## tantalum disilicide (0001) [P6422]/indium monoselenide (0001) [R3m] stack
r2SCAN+rVV10 results
shortest interatomic distance across the interface: 2.55 Å
interface dipole barrier: -0.214 eV

## R-3m NiBr2(0001) on Cmm2 V2MoO8(010)
r2SCAN+rVV10 results
work of interfacial separation: 0.266 J/m^2
shortest interatomic distance across the interface: 3.23 Å
interface dipole barrier: -0.244 eV

## hexagonal NiMoP (P-62m, No. 189)
r2SCAN results
magnetic moment per atom: 0.00 Bohr magnetons per atom

## In0.6875Ga0.3125As0.5P0.5/In0.4375Al0.5625As on InP(001)
HSE06 with spin–orbit coupling results
E_c(In0.4375Al0.5625As) - E_c(In0.6875Ga0.3125As0.5P0.5): 0.473 eV
E_v(In0.6875Ga0.3125As0.5P0.5) - E_v(In0.4375Al0.5625As): 0.109 eV
calculated bandgap of In0.6875Ga0.3125As0.5P0.5: 0.945 eV
calculated bandgap of In0.4375Al0.5625As: 1.53 eV

## Pca21 HfO2(210) on R-3 MgTiO3(01-12), fit 2
r2SCAN+rVV10 with HSE06 band edges results
E_v(HfO2) - E_v(MgTiO3): 0.356 eV
E_c(HfO2) - E_c(MgTiO3): 1.13 eV

## orthorhombic Ga2CoFe5 (Pbam, No. 55)
r2SCAN results
magnetic moment per atom: 1.78 Bohr magnetons per atom

## film of lithium nitride (11-20) [P6/mmm] on ruthenium diantimonide (010) [Pnnm]
r2SCAN+rVV10 with HSE06 band edges results
E_v(Li3N) - E_v(RuSb2): -0.459 eV
E_c(Li3N) - E_c(RuSb2): 1.03 eV

## alpha-Sb2Te3
r2SCAN results
density ρ: 6.08 g/cm^3
decomposition energy (negative if stable): -36 meV per atom
cohesive energy of the solid: 2.51 eV/atom
observed: density 6.44 g/cm³ (tetradymite), cohesive energy 2.53 eV per atom (heats of formation)

## Pmn21 Cu2HgSiSe4(110) on P-3m1 BaMg2Sb2(0001)
r2SCAN+rVV10 results
work of interfacial separation: 0.615 J/m^2
shortest interatomic distance across the interface: 2.55 Å
interface dipole barrier: 0.729 eV

## film of KTbS2(10-11) [R-3m] on tin dioxide (100) [P42/mnm]
r2SCAN+rVV10 with HSE06 band edges results
remark: 4f levels left out
E_v(KTbS2) - E_v(SnO2): 2.30 eV
E_c(KTbS2) - E_c(SnO2): 2.58 eV

## holmium monotelluride (100) [Fm-3m]/zinc indium telluride (100) [I-4] interface
r2SCAN+rVV10 with HSE06 band edges results
remark: this method failed a lab check: a barrier's change between two metals on one substrate; 4f levels left out
Φ_Bn: 0.327 eV
Φ_Bp: 1.12 eV

## lithium chloride (100) [Fm-3m]/tellurium trioxide (01-12) [R-3c] stack
r2SCAN+rVV10 results
work of interfacial separation: 0.450 J/m^2
shortest interatomic distance across the interface: 1.92 Å
interface dipole barrier: -0.786 eV

## zirconium disilicide/InAlAs2(001) Schottky junction
r2SCAN with HSE06 band edges results
remark: this method failed a lab check: a barrier's change between two contacts on one III–V crystal; this method failed a lab check: a barrier's change between two nitrides or other such compounds on Si or Ge
Φ_Bn: 0.433 eV
Φ_Bp: 0.927 eV

## film of zinc gallate (111) [Fd-3m] on potassium telluride (111) [Fm-3m]
r2SCAN+rVV10 with HSE06 band edges results
E_v(ZnGa2O4) - E_v(K2Te): -1.31 eV
E_c(ZnGa2O4) - E_c(K2Te): 0.324 eV

## Fm-3m CoSi2(110) on Cm ScAl3N4(010) [wurtzite (11-20)], fit 2
r2SCAN+rVV10 results
remark: this method failed a lab check: work of separation
work of interfacial separation: 1.91 J/m^2

## pyroxene-type GaBiO3
r2SCAN results
incompressibility: 94 GPa

## film of gallium arsenate (0001) [P3121] on tungsten diselenide (0001) [P63/mmc]
r2SCAN+rVV10 with HSE06 band edges results
E_v(GaAsO4) - E_v(WSe2): -3.37 eV
E_c(GaAsO4) - E_c(WSe2): 0.528 eV

## PtAl(100) [P213]/copper(100) [Fm-3m] stack
r2SCAN+rVV10 results
work of interfacial separation: 3.21 J/m^2
shortest interatomic distance across the interface: 2.42 Å
Φ(PtAl) − Φ(Cu): 0.117 eV

## Cu2CdGeTe4(001) [I-42m]/silicon carbide (100) [F-43m] stack
r2SCAN+rVV10 results
shortest interatomic distance across the interface: 2.08 Å
interface dipole barrier: -1.32 eV

## silver(111) [Fm-3m]/gallium phosphide (110) [F-43m] stack, fit 3
r2SCAN+rVV10 results
shortest interatomic distance across the interface: 2.44 Å
interface dipole barrier: -0.380 eV

## film of KHoS2(0001) [R-3m] on tantalum(V) nitride (001) [Cmcm]
r2SCAN+rVV10 with HSE06 band edges results
remark: 4f levels left out
E_v(KHoS2) - E_v(Ta3N5): 0.390 eV
E_c(KHoS2) - E_c(Ta3N5): 1.34 eV

## P21/m PbTi3O7(001) on Fd-3m Ag2MoO4(111)
r2SCAN+rVV10 with HSE06 band edges results
E_v(PbTi3O7) - E_v(Ag2MoO4): -0.147 eV
E_c(PbTi3O7) - E_c(Ag2MoO4): -0.357 eV

## P63/mmc Mg(10-11) on Ibam V6Si5(010)
r2SCAN+rVV10 results
work of interfacial separation: 2.30 J/m^2
shortest interatomic distance across the interface: 2.62 Å
Φ(Mg) − Φ(V6Si5): -0.948 eV

## R-3m TlBiS2(01-12) on P63/mmc MoSe2(0001)
r2SCAN+rVV10 with HSE06 band edges results
E_v(TlBiS2) - E_v(MoSe2): 0.0674 eV
E_c(TlBiS2) - E_c(MoSe2): -0.937 eV